Calculated properties

r2SCAN shifted to the HSE06 gap run on tetragonal intermetallic Nb2NiOsSn2 in I-42d finished: refractive index at 589 nm (across c) = 4.98, refractive index at 589 nm (along c) = 5.68
r2SCAN shifted to the HSE06 gap run on monoclinic LiMoO6As in P2_1 finished: refractive index at 589 nm (at 22° from c) = 1.94, refractive index at 589 nm (along b) = 2.01, refractive index at 589 nm (at 18° from a) = 2.05
r2SCAN+rVV10 shifted to the HSE06 gap run on rhombohedral lead bismuth platinum iodide PbBi6PtI12 in R-3 finished: refractive index at 589 nm (across c) = 3.77, refractive index at 589 nm (along c) = 3.51
r2SCAN+rVV10 shifted to the HSE06 gap run on orthorhombic barium vanadium sulfide Ba3VS5 in Pnma finished: refractive index at 589 nm (along a) = 2.49, refractive index at 589 nm (along b) = 2.48, refractive index at 589 nm (along c) = 2.42
r2SCAN+rVV10 shifted to the HSE06 gap run on orthorhombic calcium indium arsenide Ca3InAs3 in Pnma finished: refractive index at 589 nm (along a) = 3.65, refractive index at 589 nm (along b) = 3.56, refractive index at 589 nm (along c) = 3.80
r2SCAN shifted to the HSE06 gap run on Mn4Te3Se in P-6m2 finished: refractive index at 589 nm (across c) = 4.22, refractive index at 589 nm (along c) = 4.05
r2SCAN+rVV10 shifted to the HSE06 gap run on monoclinic C12H10CuN6S2 in C2/c finished: refractive index at 589 nm (at 33° from c) = 1.75, refractive index at 589 nm (along b) = 2.16, refractive index at 589 nm (at 32° from a) = 2.29
r2SCAN shifted to the HSE06 gap run on tetragonal Bi2LuO4Br in P4/mmm finished: refractive index at 589 nm (across c) = 2.40, refractive index at 589 nm (along c) = 2.32
r2SCAN shifted to the HSE06 gap run on CsMgAsO4 in R-3 finished: refractive index at 589 nm (across c) = 1.67, refractive index at 589 nm (along c) = 1.66
r2SCAN+rVV10 shifted to the HSE06 gap run on tetragonal RhCs2Br4F2 in I4/mmm finished: refractive index at 589 nm (across c) = 2.24, refractive index at 589 nm (along c) = 1.81
r2SCAN+U shifted to the HSE06 gap run on monoclinic FeAs3O9 in Cc finished: refractive index at 589 nm (along b) = 1.82, refractive index at 589 nm (at 60° from c) = 1.84, refractive index at 589 nm (at 23° from a) = 1.85
r2SCAN shifted to the HSE06 gap run on RbLuZnO3 in Cmcm finished: refractive index at 589 nm (along a) = 1.85, refractive index at 589 nm (along b) = 1.77, refractive index at 589 nm (along c) = 1.86
r2SCAN shifted to the HSE06 gap+SOC run on orthorhombic BiGaSe3O9 in P2_12_12_1 finished: refractive index at 589 nm (along a) = 2.01, refractive index at 589 nm (along b) = 2.03, refractive index at 589 nm (along c) = 2.01
r2SCAN shifted to the HSE06 gap run on rhombohedral bismuth molybdenum oxide Bi6MoO12 in R-3 finished: refractive index at 589 nm (across c) = 2.74, refractive index at 589 nm (along c) = 2.62
r2SCAN+rVV10 shifted to the HSE06 gap run on monoclinic C8H7Br2NO in P2_1/c finished: refractive index at 589 nm (at 41° from a) = 1.61, refractive index at 589 nm (along b) = 2.11, refractive index at 589 nm (at 43° from c) = 2.15
r2SCAN+U shifted to the HSE06 gap run on monoclinic gallium aluminum vanadium oxide Ga2AlVO6 in C2/c finished: refractive index at 589 nm (at 31° from a) = 1.86, refractive index at 589 nm (at 23° from c) = 1.92, refractive index at 589 nm (along b) = 1.94